DFT results

zirconium titanium nitride ZrTi2N3 (space group Immm)
functional: r2SCAN meta-GGA
remark: metallic, and in good metals electrons carry most of the heat
bulk-to-shear modulus ratio: 1.59
longitudinal speed of sound: 9.12 km/s
transverse sound velocity: 5.33 km/s
mean sound velocity vm: 5.91 km/s
Debye temperature θD: 806 K
κ_min: 2.3 W/(m K)